formula; functional; shortest bond from adsorbate Ir to surface Si [Å]; shortest bond from adsorbate Ir to surface Ir [Å]; shortest bond from adsorbate C to surface Si [Å]; longest C-C bond length within the adsorbate [Å]; longest Ir-C bond length within the adsorbate [Å]; C-O bond length within the adsorbate [Å]
Ir(CH2CHCH2)(CO) adsorbed on Si-terminated IrSi(011) (axes b < a < c); rev-vdW-DF2; 2.29; 2.71; 1.96; 1.51; 2.21; 1.16